Simulation summary

Task: estimate the hybrid DFT (HSE06) result for intermetallic Pd2Cu2Sn [I4mm, #107].
Answer: volume 15 Å³ per atom